DFT results

When substitutional P–V_Rh pair diffusion along the Σ3 (111)[1-10] symmetric tilt grain boundary in CsCl-type RhAl is calculated with PBEsol (remark: not checked against measurements), the defect segregation energy with respect to bulk RhAl (negative = bound) is -2.30 eV.

When the reaction Si-O + H2 → Si-H + H-O of one molecule with one Si-O bond in amorphous SiO2 (low density) (at one 1.62 Å bond picked as typical, with the attacked Si bonded to 4 O, and the leaving O to 2 Si at an angle of 129° to the bond, before the molecule comes) is calculated with r2SCAN+rVV10 (remark: the glass is a bond-switching model), the net atomic charge on the attacked Si (Bader) is 3.26 e and the net Bader charge on the departing O is -1.62 e.

We ran DD-PBE0 on HSE06 geometries on Ca on Al's site next to Zr on Al's site in alpha-Al2O3 (R-3c) (charge -1, spin 1/2, about C3 symmetry, nucleus: Zr with 6 O at 2.07 to 2.14 Å, part of the defect and with the most spin) and found that its spin-up minus spin-down electron count in the atom's Voronoi cell is 0.679 electrons.

We ran one-shot HSE06 on r2SCAN+rVV10 orbitals and geometries on a free-standing (11-20) film of 9 cation layers cut from hexagonal (P-3m1) La2O3 (indexed on a 3.9 × 3.9 × 6.1 Å cell, bare) (remark: this method missed its lab check; the k-mesh can miss a band edge) and found that its bulk-referenced ionization potential (average of the two surfaces) is 5.08 eV.